With DFT (r2SCAN), we obtain for w-GaN:Y with Y at 8.33% of cation sites (single-domain (0001) epitaxial film, +2% biaxial strain, alloy modeled by one Ga44Y4N48 SQS) (remark: the same calculation in r2SCAN+rVV10 missed its lab check) an out-of-plane d33,f of a substrate-clamped film of 4.49 pm/V. Calculations on In-doped polar orthorhombic HfO2 (Pca2₁) with In on 6.25% of cation sites and charge-compensating vacancies on 1.56% of O sites (biaxially strained (0%) (111) film, one Hf30In2O63 special quasi-random supercell, monodomain state, direction 1 the long axis and direction 3 the polar axis, with P measured from fluorite) with r2SCAN+rVV10 (remark: not checked against measurements) yield an out-of-plane d33,f of a substrate-clamped film of -1.64 pm/V. With DFT (r2SCAN), we obtain for Ba-doped polar orthorhombic HfO2 (Pca2₁) with Ba on 3.12% of cation sites and charge-compensating vacancies on 1.56% of O sites (biaxially strained (+2%) (001) film, one Hf31BaO63 special quasi-random supercell, monodomain state, direction 1 the long axis and direction 3 the polar axis, with P measured from fluorite) (remark: not checked against measurements) an out-of-plane d33,f of a substrate-clamped film of -7.08 pm/V. With DFT (LDA), we obtain for wurtzite AlN with Lu on 8.33% of the cation sites ((0001) film at -1% biaxial strain, one quasi-random Al44Lu4N48 cell, single domain) (remark: the same calculation in r2SCAN+rVV10 missed its lab check) an out-of-plane d33,f of a substrate-clamped film of 4.70 pm/V. With DFT (LDA), we obtain for w-Al0.67Sc0.33N:La with La at 16.7% of cation sites (single-domain (0001) epitaxial film, +3% biaxial strain, alloy modeled by one Al24Sc16La8N48 SQS) (remark: the same calculation in r2SCAN+rVV10 missed its lab check) an out-of-plane d33,f of a substrate-clamped film of 19.74 pm/V. Calculations on Pca2₁ HfO2 with 6.25% Si on the cation sites (biaxially strained (-3%) (001) film, one Hf30Si2O64 special quasi-random supercell, monodomain state, direction 1 the long axis and direction 3 the polar axis, with P measured from fluorite) with DFT (r2SCAN) (remark: not checked against measurements; functionals disagree widely) yield an out-of-plane d33,f of a substrate-clamped film of 0.69 pm/V. With DFT (LDA), we obtain for polar orthorhombic (Pca21) ZrO2 with Sc on 6.25% of the cation sites and compensating vacancies on 1.56% of the O sites ((111) film at -3% biaxial strain, one quasi-random Zr30Sc2O63 cell, single domain, axis 1 the long one and 3 along the polarization as counted from fluorite) (remark: not checked against measurements) an out-of-plane d33,f of a substrate-clamped film of -4.15 pm/V. With DFT (LDA), we obtain for Y-doped polar orthorhombic ZrO2 (Pca2₁) with Y on 6.25% of cation sites and charge-compensating vacancies on 1.56% of O sites (biaxially strained (+2%) (111) film, one Zr30Y2O63 special quasi-random supercell, monodomain state, direction 1 the long axis and direction 3 the polar axis, with P measured from fluorite) (remark: not checked against measurements) an out-of-plane d33,f of a substrate-clamped film of 1.78 pm/V. With DFT-PBEsol, we obtain for GaN in the wurtzite structure (biaxially strained (-1%) (0001) film, monodomain state) (remark: not checked against measurements) an out-of-plane d33,f of a substrate-clamped film of 1.61 pm/V. With DFT-PBEsol, we obtain for w-Al0.67Sc0.33N:Ga with Ga at 16.7% of cation sites (single-domain (0001) epitaxial film, -3% biaxial strain, alloy modeled by one Al24Sc16Ga8N48 SQS) (remark: the same calculation in r2SCAN+rVV10 missed its lab check) an out-of-plane d33,f of a substrate-clamped film of 4.75 pm/V. Calculations on polar orthorhombic (Pca21) Hf0.5Zr0.5O2 with La on 12.5% of the cation sites and Ta on 12.5% of the cation sites (stress-free, one quasi-random Hf12Zr12La4Ta4O64 cell, single domain, axis 1 the long one and 3 along the polarization as counted from fluorite) with r2SCAN+rVV10 (remark: not checked against measurements; the polar phase is strongly distorted) yield a d33,f piezo coefficient of a clamped thin film (c-axis direction) of -11.05 pm/V. Calculations on wurtzite AlN co-doped with Mg (16.7% of cation sites) and Ta (8.33% of cation sites) (single-domain (0001) epitaxial film, 0% biaxial strain, alloy modeled by one Al36Mg8Ta4N48 SQS) with DFT (LDA) (remark: the same calculation in r2SCAN+rVV10 missed its lab check) yield an out-of-plane d33,f of a substrate-clamped film of 7.42 pm/V. With hybrid DFT (HSE06), we obtain for wurtzite Al0.75Sc0.25N with Ti on 12.5% of the cation sites and compensating vacancies on 4.17% of the cation sites (stress-free, one quasi-random Al28Sc12Ti6N48 cell, single domain) (remark: the same calculation in r2SCAN+rVV10 missed its lab check; functionals disagree widely) a d33,f piezo coefficient of a clamped thin film (c-axis direction) of 25.91 pm/V. Calculations on Ga-doped polar orthorhombic ZrO2 (Pca2₁) with Ga on 12.5% of cation sites and charge-compensating vacancies on 3.12% of O sites (biaxially strained (+2%) (111) film, one Zr28Ga4O62 special quasi-random supercell, monodomain state, direction 1 the long axis and direction 3 the polar axis, with P measured from fluorite) with DFT-PBEsol (remark: not checked against measurements; the polar phase is strongly distorted) yield an out-of-plane d33,f of a substrate-clamped film of 1.93 pm/V. Calculations on Pca2₁ Hf0.5Zr0.5O2 (biaxially strained (+1%) (101) film, one Hf16Zr16O64 special quasi-random supercell, monodomain state, direction 1 the long axis and direction 3 the polar axis, with P measured from fluorite) with DFT-PBEsol (remark: not checked against measurements) yield an out-of-plane d33,f of a substrate-clamped film of -3.10 pm/V. Calculations on Ga-doped polar orthorhombic Hf0.5Zr0.5O2 (Pca2₁) with Ga on 12.5% of cation sites and charge-compensating vacancies on 3.12% of O sites (biaxially strained (0%) (111) film, one Hf14Zr14Ga4O62 special quasi-random supercell, monodomain state, direction 1 the long axis and direction 3 the polar axis, with P measured from fluorite) with DFT (LDA) (remark: not checked against measurements) yield an out-of-plane d33,f of a substrate-clamped film of -3.01 pm/V.